Computed values

AgInSe2 (space group P3m1), (11-20) surface, 4.3 Å film by PBEsol => surface energy 0.20 J/m2
Ti5Ga4 (space group P63/mcm), neutral Ti vacancy (14-fold site), 36-atom cell by r2SCAN => density of states within about 0.4 eV of the Fermi level 0.947 states/eV per atom
ThCr2Si2-type BaRu2As2, (101) face, 4.0 Å thick by PET-MAD-S 1.6 (machine-learned potential) => surface energy 1.36 J/m2
rock salt AlN by r2SCAN => highest zone-centre vibration of the computed cell 747.0 cm⁻¹
trigonal Zr10Sn7 (space group P-31m, trigonal), In(Sn) defect (6-fold site), 1-in-14 replacement by PBEsol => density of states within about 0.4 eV of the Fermi level 0.701 states/eV per atom
monoclinic TiVSi4 (space group P2/c, monoclinic), (001) face, 11.5 Å thick by PBE => calculated band gap 0.00 eV
rhombohedral MgZn4SSe4 (space group R3m, rhombohedral) by PET-OMat-S (machine-learned potential) => elastic constant C44 21.05 GPa
Pt, (001) face, 7.9 Å thick by revPBE (remark: doubtful: it includes the strain energy of another functional's geometry) => surface energy 1.63 J/m2 [measured: Pt (Fm-3m): mean surface energy = 2.28 J/m² (at the melting point)]
monoclinic SnSi4C5 (space group Cm, monoclinic), V(C) (q = 0) defect (site 1 of 5), 30-atom supercell by LDA (remark: doubtful: the moment doesn't fit the electron count, so bands are partly filled on this k-mesh) => calculated widest gap near the Fermi level 0.999 eV, calculated gap between filled and empty levels 0.000 eV
trigonal NbReS3Te (space group P3m1, trigonal), P(Te) defect, 1-in-4 replacement by rev-vdW-DF2 (remark: doubtful: the average over energy may be far from the value at the Fermi level itself, and can even change the other way) => density of states within about 0.4 eV of the Fermi level 0.537 states/eV per atom
MgZn4O5 (space group I4/mmm), (110) surface, 4.3 Å film by B3LYP => calculated band gap 2.92 eV [measured: Zn0.8Mg0.2O (alloy, wurtzite, P63mc): optical gap = 3.75 eV (film, 300 K, nominal composition, Mg fraction 0.1725 by EDX, Tauc plot of absorption)]
chalcopyrite-type ZnSnSb2, (110) face, 8.9 Å thick by optB88-vdW (remark: doubtful: it includes the strain energy of another functional's geometry) => surface energy 0.59 J/m2
SnGeBi4Se8 (space group Cm) by r²SCAN+D3(BJ) => calculated band gap 0.16 eV
Ti2SiGe (space group P2/m), Ga substituting for Ge, under +1.5% of biaxial strain in the (001) plane (on the ordered crystal's own axes), 1 in 6 by r2SCAN => density of states within about 0.4 eV of the Fermi level 0.549 states/eV per atom
trigonal ZrTi2S6 (space group P-3m1, trigonal), Br(S) defect (site 2 of 3), doped with 16.7% bromine by rev-vdW-DF2 (remark: doubtful) => net spin moment of the cell 0.241 μB, largest spin moment on one atom 0.117 μB
hexagonal ZrTiGe2 (space group P-6m2, hexagonal), (11-20) face, 4.0 Å thick by LDA => work function 4.29 eV
Nb6InSn (space group Pm-3), Al substituting for Sn, 1 in 4 by PBE (remark: doubtful: the average over energy may be far from the value at the Fermi level itself, and can even change the other way) => density of states within about 0.4 eV of the Fermi level 1.233 states/eV per atom
GaAlP2 (space group I-42d), (110) surface, 7.7 Å film by PBE => electron affinity 4.27 eV
tetragonal ScTaMnCo (space group P4mm, tetragonal), (110) face, 6.5 Å thick by PBEsol (remark: doubtful) => surface energy 2.49 J/m2
tetragonal Ba2ZrTiO6 (space group P4/mmm, tetragonal) by MACE-MPA-0 (machine-learned potential) => elastic constant C44 90.65 GPa, Poisson's ratio (Hill average) 0.254, longitudinal speed of sound in a polycrystal 6.825 km/s, transverse speed of sound in a polycrystal 3.920 km/s, elastic Debye temperature 534.7 K
Pd2AuSn2 (space group P3m1), (11-20) surface, 8.9 Å film by PBEsol => surface energy 0.95 J/m2
tetragonal Si3C (space group P-4m2, tetragonal), Sb(Si) defect (next to 4 Si), doped with 8.33% antimony by r2SCAN => lattice constant a 3.473 Å, lattice constant c 5.061 Å, mean distance from the doped site to its 4 nearest neighbours 2.470 Å, change in volume per atom 3.893 %
In2SbAs (space group Cm), (010) surface, 20.1 Å film by LDA => electron affinity 4.44 eV
hexagonal MgYGa (space group P-62m, hexagonal) by PBEsol (remark: doubtful) => density of states within about 0.2 eV of the Fermi level 0.182 states/eV per atom
MgAu2Al (space group P63/mmc) by MACE-MPA-0 (machine-learned potential) => shear modulus (Hill average) 35.32 GPa, Young's modulus (Hill average) 94.68 GPa, elastic constant C11 161.2 GPa, elastic constant C12 77.15 GPa, elastic constant C13 71.65 GPa, elastic constant C33 131.8 GPa
tetragonal ZrSiTe (space group P4/nmm, tetragonal), (100) face, 5.5 Å thick by PBEsol => surface energy 1.64 J/m2
rhombohedral Sr2PbAl3Ge3H3 (space group R3, rhombohedral) by LDA => calculated band gap 0.26 eV
GeSi2C2Sn (space group I-4m2), neutral Si vacancy, 30-atom cell by r2SCAN => density of states within about 0.4 eV of the Fermi level 0.161 states/eV per atom
rock-salt HfN (space group Fm-3m), Nb substituting for Hf, 1 in 27 by PBEsol (remark: doubtful: it includes the strain energy of another functional's geometry) => substitution energy 1.56 eV
wurtzite MgTe (space group P63mc), (10-10) surface, 4.0 Å film by PBEsol => surface energy 0.30 J/m2
ZrO2, (100) film, ≈10 Å thick, O → Se substitution at the outermost O sites by HSE06@PBE => electron affinity 4.49 eV
monoclinic Sc4InGa3N8 (space group P2/m, monoclinic) by PBEsol => electron effective mass 0.14 m_e